hexagonal Al1 Ba2 In1 O5 [P6_3/mmc, no. 194]
functional: DD-r2SCANH with spin-orbit coupling
calculated band-gap energy: 4.53 eV

monoclinic Ag1 F4 Mn1 [P2_1/c, no. 14]
functional: HSE06
remark: relaxed again to a c axis 9% longer than its try's
HSE06 bulk modulus: 46 GPa
shear modulus (HSE06): 17 GPa
E (HSE06): 44 GPa

rhombohedral In1 Se3 Si1 [R-3, no. 148]
functional: r2SCAN
G: 14 GPa
Young's modulus E: 35 GPa

rhombohedral Ca2 S1 Se1(10-14) [R-3m, no. 166]
functional: r2SCAN+rVV10
ionization energy: 4.96 eV

triclinic Ag24 Os1 P7 Te32 [P1, no. 1]
functional: r2SCAN+rVV10
G: 12 GPa
Young's modulus E: 32 GPa

orthorhombic Au2 P2 Pb1 [Cmcm, no. 63]
functional: r2SCAN
G: 31 GPa
Young's modulus E: 84 GPa

monoclinic Rb2Mn2C12O12·2H2O [P2_1/c, no. 14]
functional: r2SCAN
density ρ: 2.79 g cm⁻³
decomposition energy ΔE_d (compound minus competing phases): 119 meV per atom
cohesive energy: 5.48 eV per atom

cubic Co1 Fe1 Ga1 V1 [F-43m, no. 216]
functional: r2SCAN
magnetization M: 0.00 μ_B/atom

rhombohedral Mn3 Pd5 Sn2 [R-3m, no. 166]
functional: r2SCAN
density ρ: 9.66 g cm⁻³
decomposition energy ΔE_d (compound minus competing phases): 15 meV per atom
cohesive energy: 4.19 eV per atom
density of states at the Fermi level: 0.41 per eV per atom

Sc5Bi4As [I4/mmm]
functional: r2SCAN+rVV10
calculated band-gap energy: 0.00 eV

triclinic As2 S3(001) [P-1, no. 2]
functional: HSE06, as a correction to r2SCAN+rVV10
ionization energy of the lowest-energy surface (HSE06): 5.84 eV
electron affinity χ calculated with HSE06: 3.35 eV

cubic Pb1 Si3 Te4 [Pm-3m, no. 221]
functional: r2SCAN+rVV10
density ρ: 6.14 g cm⁻³
decomposition energy ΔE_d (compound minus competing phases): 368 meV per atom
cohesive energy: 3.26 eV per atom
density of states at the Fermi level: 0.05 per eV per atom

triclinic Al4 Cu8 In4 P1 Te15 [P1, no. 1]
functional: r2SCAN
density ρ: 5.56 g cm⁻³
decomposition energy ΔE_d (compound minus competing phases): 23 meV per atom
cohesive energy: 3.27 eV per atom
density of states at the Fermi level: 0.25 per eV per atom

triclinic Cr1 Mo1 O7 V1 [P-1, no. 2]
functional: r2SCAN+U
OH adsorption free energy: 1.31 eV
η_OER: 0.41 V
ΔG_O* − ΔG_OH*: 1.15 eV

tetragonal B2 Co2 Gd1 [I4/mmm, no. 139]
functional: r2SCAN
remark: the magnetic order is undecided
largest atomic magnetic moment: 7.06 μB
spontaneous magnetization: 1.37 T
magnitude of the spin polarization at the Fermi level: 7 %
energy advantage of parallel spin alignment over the best alternative arrangement: 4 meV per magnetic atom
experiment: saturation moment per atom = 1.28 μB

orthorhombic N1 Nd3 Zn1 [Pnma, no. 62]
functional: RPBE
RPBE ΔE_ads(*H): -0.78 eV